Calculated properties

Q: What does DD-r²SCANH with spin-orbit coupling give for Lu1 Mg1 O6 Sn1 Y1 (space group #4)?
A: The excess of the smallest direct bandgap over the fundamental bandgap at the DD-r2SCANH level is 0.00 eV.

Q: What does DD-r²SCANH with spin-orbit coupling give for Au1 Cs4 Cu3 Se2 Te14 (space group #1)?
A: The excess of the smallest direct bandgap over the fundamental bandgap at the DD-r2SCANH level is 0.02 eV.

Task: estimate the DD-r²SCANH with spin-orbit coupling result for Ca1 O4 Se1 (space group #64).
Answer: excess of the smallest direct bandgap over the fundamental bandgap at the DD-r2SCANH level 0.26 eV

Q: What does DD-r²SCANH give for O5 V2 (space group #12)?
A: The excess of the smallest direct bandgap over the fundamental bandgap at the DD-r2SCANH level is 0.20 eV.

Task: estimate the DD-r²SCANH result for β-AlF₃.
Answer: excess of the smallest direct bandgap over the fundamental bandgap at the DD-r2SCANH level 0.00 eV

Q: What does DD-r²SCANH give for H6 P1 Si3 (space group #199)?
A: The excess of the smallest direct bandgap over the fundamental bandgap at the DD-r2SCANH level is 0.01 eV.

Task: estimate the DD-r²SCANH with spin-orbit coupling result for Ag1 Cd1 Cu1 Ge1 Se4 (space group #82).
Answer: excess of the smallest direct bandgap over the fundamental bandgap at the DD-r2SCANH level 0.00 eV

Q: What does DD-r²SCANH with spin-orbit coupling give for F1 Lu1 O3 Zr1 (space group #4)?
A: The excess of the smallest direct bandgap over the fundamental bandgap at the DD-r2SCANH level is 0.13 eV.

Task: estimate the DD-r²SCANH with spin-orbit coupling result for As14 I2 Mo1 O2 Rb10 S2 (space group #1).
Answer: excess of the smallest direct bandgap over the fundamental bandgap at the DD-r2SCANH level 0.00 eV

Q: What does DD-r²SCANH with spin-orbit coupling give for TeO3 (space group P-1)?
A: The excess of the smallest direct bandgap over the fundamental bandgap at the DD-r2SCANH level is 0.13 eV.

Task: estimate the DD-r²SCANH result for Al1 O4 P1 (space group #65).
Answer: excess of the smallest direct bandgap over the fundamental bandgap at the DD-r2SCANH level 0.00 eV

Q: What does DD-r²SCANH give for BeO (space group P42/mnm)?
A: The excess of the smallest direct bandgap over the fundamental bandgap at the DD-r2SCANH level is 0.04 eV.

Q: What does DD-r²SCANH with spin-orbit coupling give for O4 P1 Y1 (space group #63)?
A: The excess of the smallest direct bandgap over the fundamental bandgap at the DD-r2SCANH level is 0.18 eV.

Task: estimate the DD-r²SCANH result for B2 Ca3 O6 (space group #167).
Answer: excess of the smallest direct bandgap over the fundamental bandgap at the DD-r2SCANH level 0.02 eV

Q: What does DD-r²SCANH with spin-orbit coupling give for Al1 As3 Ca3 (space group #62)?
A: The excess of the smallest direct bandgap over the fundamental bandgap at the DD-r2SCANH level is 0.00 eV.

Task: estimate the DD-r²SCANH result for α-Ca₂SiO₄ (space group #164).
Answer: excess of the smallest direct bandgap over the fundamental bandgap at the DD-r2SCANH level 0.00 eV

Task: estimate the DD-r²SCANH with spin-orbit coupling result for Nb1 O5 V1 (space group #84).
Answer: excess of the smallest direct bandgap over the fundamental bandgap at the DD-r2SCANH level 0.00 eV

Task: estimate the DD-r²SCANH with spin-orbit coupling result for Ba1 S4 W1 (space group #88).
Answer: excess of the smallest direct bandgap over the fundamental bandgap at the DD-r2SCANH level 0.07 eV

Task: estimate the DD-r²SCANH result for zircon-type ScVO4 (space group I41/amd).
Answer: excess of the smallest direct bandgap over the fundamental bandgap at the DD-r2SCANH level 0.00 eV

Q: What does DD-r²SCANH give for Na3 O4 V1 (space group #186)?
A: The excess of the smallest direct bandgap over the fundamental bandgap at the DD-r2SCANH level is 0.05 eV.

Q: What does DD-r²SCANH with spin-orbit coupling give for Ag2 O4 Se1 (space group #70)?
A: The excess of the smallest direct bandgap over the fundamental bandgap at the DD-r2SCANH level is 0.13 eV.

Q: What does DD-r²SCANH with spin-orbit coupling give for Y2O3 (space group Fddd)?
A: The excess of the smallest direct bandgap over the fundamental bandgap at the DD-r2SCANH level is 0.23 eV.

Q: What does DD-r²SCANH with spin-orbit coupling give for Au1 Cs8 Ga3 In5 Tl3 (space group #148)?
A: The excess of the smallest direct bandgap over the fundamental bandgap at the DD-r2SCANH level is 0.08 eV.

Task: estimate the DD-r²SCANH with spin-orbit coupling result for H5 In2 O10 Tl3 (space group #6).
Answer: excess of the smallest direct bandgap over the fundamental bandgap at the DD-r2SCANH level 0.00 eV

Q: What does DD-r²SCANH with spin-orbit coupling give for In1 O4 Pa1 (space group #15)?
A: The excess of the smallest direct bandgap over the fundamental bandgap at the DD-r2SCANH level is 0.05 eV.

Task: estimate the DD-r²SCANH with spin-orbit coupling result for Ba2 Mg1 O6 Te1 (space group #225).
Answer: excess of the smallest direct bandgap over the fundamental bandgap at the DD-r2SCANH level 0.00 eV

Q: What does DD-r²SCANH with spin-orbit coupling give for BiNbO4 (space group Pnna)?
A: The excess of the smallest direct bandgap over the fundamental bandgap at the DD-r2SCANH level is 0.09 eV.

Task: estimate the DD-r²SCANH result for B2 O7 Ti2 (space group #12).
Answer: excess of the smallest direct bandgap over the fundamental bandgap at the DD-r2SCANH level 0.41 eV

Q: What does DD-r²SCANH give for half-Heusler LiMgP (space group F-43m)?
A: The excess of the smallest direct bandgap over the fundamental bandgap at the DD-r2SCANH level is 1.29 eV.

Task: estimate the DD-r²SCANH result for Al1 B1 O3 (space group #119).
Answer: excess of the smallest direct bandgap over the fundamental bandgap at the DD-r2SCANH level 0.17 eV

Task: estimate the DD-r²SCANH with spin-orbit coupling result for Ga1 La1 Mg1 Te4 (space group #40).
Answer: excess of the smallest direct bandgap over the fundamental bandgap at the DD-r2SCANH level 0.23 eV

Q: What does DD-r²SCANH give for S6 Sc1 Tm3 (space group #206) (remark: 4f levels left out)?
A: The excess of the smallest direct bandgap over the fundamental bandgap at the DD-r2SCANH level is 0.00 eV.